Calculated properties

We ran PBEsol on the (131) surface of Mg2HfZr3N6 in C2/m and found that its vacuum work function is 2.5 eV.
When the (130) surface plane of orthorhombic Zr4YN6 in #63 is calculated with r2SCAN, the vacuum work function is 2.1 eV.
We ran r2SCAN on the (100) surface plane of rutile RuO2 and found that its vacuum work function is 5.9 eV. Experimentally, RuO2 (P42/mnm) has a work function of 4.9 eV.
When the (001) surface of Hf2TiTe2 in I4/mmm is calculated with r²SCAN+D4, the vacuum work function is 3.9 eV.